First-principles data

A sheet of PtClBr (two layers, turned 180°, Br over Pt) was studied in r2SCAN+rVV10 (remark: doubtful), where its work function Φ equals 5.37 eV.
An atomically thin sheet of TaS2 (bilayer, one layer rotated by 180°, S directly above S) was studied in r2SCAN+rVV10, where its work function Φ equals 5.14 eV.
An atomically thin sheet of C was studied in GGA-PBE, where its work function Φ equals 4.25 eV.
A sheet of BSb (two layers, parallel, Sb over Sb) was studied in rev-vdW-DF2 (remark: doubtful), where its work function Φ equals 4.52 eV.
A sheet of VS2 (two layers, parallel, S over S) was studied in PBE+D3(BJ), where its work function Φ equals 5.95 eV.
An atomically thin sheet of MoSTe (bilayer, parallel stacking, Te over S) was studied in r2SCAN+D3(BJ) (remark: doubtful), where its work function Φ equals 6.01 eV.
Within GGA-PBE, a sheet of HfSTe (two layers, parallel, Te over Hf) (remark: doubtful) is found to have a work function Φ of 4.92 eV.
An atomically thin sheet of TiSe2 was studied in optB88-vdW, where its work function Φ equals 5.54 eV.
Within GGA-PBE, an atomically thin sheet of NbSSe (bilayer, parallel stacking, Se above a hollow site) (remark: doubtful) is found to have a work function Φ of 5.76 eV.
Within GGA-PBE, an atomically thin sheet of SnSeTe (remark: doubtful) is found to have a work function Φ of 5.51 eV.
A sheet of NbS2 (two layers, parallel, S over S) was studied in LDA, where its work function Φ equals 6.23 eV.
Within LDA, an atomically thin sheet of TaSe2 (bilayer, parallel stacking, Se above a hollow site) is found to have a work function Φ of 5.67 eV.
Within LDA, an atomically thin sheet of Cr2S2Se (bilayer, parallel stacking, S over S) is found to have a work function Φ of 5.22 eV.
An atomically thin sheet of NbSe2 (bilayer, one layer rotated by 180°, Se directly above Se) was studied in LDA, where its work function Φ equals 5.82 eV.
An atomically thin sheet of ScGe2SbS5 (180°-twisted bilayer with S directly above non-interfacial S) was studied in r2SCAN+rVV10 (remark: doubtful), where its work function Φ equals 6.55 eV.
A sheet of GeSb2Se4 (two layers, parallel, Se over Sb) was studied in LDA (remark: doubtful), where its work function Φ equals 4.61 eV.